First-principles data

Q: What does a fit to the RPA's screening (on r²SCAN's bands) give for zincblende beryllium selenide (F4̄3m)?
A: The range-separation parameter of the model dielectric function is 1.26 Å⁻¹.

Task: estimate the PBEsol's harmonic phonons, and in part a learned potential's expansion of a structure that it relaxed and DFT didn't result for MoSc₂O₆ (P4₂/mnm).
Answer: zero-point renormalization of the band gap -477 meV, zero-point plus thermal correction to the bandgap at T = 300 K -525 meV and bandgap temperature coefficient dE_g/dT at 300 K -0.437 meV/K

Q: What does r²SCAN give for Au₄Ag₅Mg (P1̄)?
A: The spin polarization of the current (negative for minority spin) is 0.00 %, the minimum plasma frequency over all directions is 7.09 eV, the largest principal plasma frequency is 7.86 eV, the ρλ figure of merit is 10.8 10⁻¹⁶ Ω m², the (ρλ)_min (best transport axis) is 10.0 10⁻¹⁶ Ω m² and the ρ0λ along the worst transport axis is 12.0 10⁻¹⁶ Ω m².

Task: estimate the r²SCAN result for HfNi4As2 (P42/mnm).
Answer: bulk elastic modulus 191 GPa

Q: What does r²SCAN+rVV10 give for α-silver orthovanadate?
A: The density is 6.45 g cm⁻³, the energy relative to competing phases is -39 meV/atom and the cohesion energy is 4.49 eV atom⁻¹.

Task: estimate the r²SCAN result for Al₂Cu₂TeSe₃ (C2).
Answer: LTC in the direction of easiest heat flow at 300 K from the phonon Boltzmann equation at the r2SCAN level 6.11 W/(m·K)

Q: What does r²SCAN+rVV10 give for BSe (boron monoselenide) (R3̄m)?
A: The shear modulus is 40 GPa and the elastic modulus (E) is 95 GPa.

Q: What does the Bethe-Salpeter equation for an X-ray absorption spectrum (on r²SCAN's bands) give for KAgCO₃ (potassium silver carbonate) (Ibca) (remark: at one of O's 2 sites)?
A: The X-ray absorption cross section at the first maximum of the oxygen K edge from the Bethe–Salpeter equation is 1.17 Mb.

Q: What does GGA-PBEsol give for Ga₇PdPr₂ (P4̄m2)?
A: The V/N is 19.0 Å3/atom.

Task: estimate the r²SCAN+rVV10 result for AgY₅Te₄ (I4/m) (temperature: 300) (remark: without scattering by electrons; metallic, and in good metals electrons carry most of the heat; the lattice part leaves out scattering by electrons, so may be too high).
Answer: LTC in the direction of easiest heat flow at 300 K from the phonon Boltzmann equation at the r2SCAN level 17.52 W/(m·K), average LTC at 300 K excluding isotope scattering, from r2SCAN Boltzmann transport calculations 14.73 W/(m·K), lattice thermal conductivity along the a axis at 300 K from the Boltzmann transport equation with r2SCAN 12.96 W/(m·K), κL along b at 300 K (r2SCAN, phonon BTE) 12.96 W/(m·K) and c-axis lattice thermal conductivity at 300 K from the Boltzmann transport equation with r2SCAN 17.52 W/(m·K)

Q: What does r²SCAN+rVV10 give for GaPrTe₂ (P2₁/m) (remark: 4f levels left out)?
A: The calculated band gap Eg is 1.05 eV.

Task: estimate the Meep, on r²SCAN+rVV10 result for ZnSr₂Li₂ (Immm).
Answer: WGP extinction ratio at 365 nm 7.5 dB and WGP transmission T (λ = 365 nm) 49 %

Task: estimate the HSE result for SnHf₃O₈ (P1).
Answer: calculated smallest valence-to-conduction band separation at the same k-point 5.39 eV

Q: What does r²SCAN+rVV10 give for Be₂Nb (P6₃/mmc)?
A: The bulk elastic modulus is 159 GPa.

Task: estimate the r²SCAN result for Mg₈Sc₂Li (I4/mmm).
Answer: enthalpy of formation -0.03 eV atom⁻¹

Q: What does GGA-PBEsol give for InAuYb (P6̄2m)?
A: The phonon-limited (1/ρ)(dρ/dT) at T = 300 K (with SOC) is 0.343 % per K.